GGA-PBEsol run on polar orthorhombic ZrO2 (space group Pca2_1) with 12.5% of the cations replaced by La and 6.25% by W, stress-free, one quasi-random Zr26La4W2O64 cell (remark: not checked against measurements) finished: mean electronic dielectric constant = 5.54
LDA run on Hf0.5Zr0.5O2 with the monoclinic P21/c structure and dual cation substitution by Si (6.25%) and Ce (6.25%), stress-free, one quasi-random Hf14Zr14Si2Ce2O64 cell (remark: not checked against measurements) finished: mean electronic dielectric constant = 5.16